Simulation summary

Q: What does MACE-MPA-0 (machine-learned potential) give for Zr3Mo3Ge2Si (P-62m)?
A: The C44 is 93.61 GPa, the VRH Poisson's ratio is 0.292, the polycrystalline longitudinal sound velocity is 6.247 km s⁻¹, the polycrystalline transverse sound velocity is 3.388 km s⁻¹ and the Debye characteristic temperature from elastic data is 435.7 K.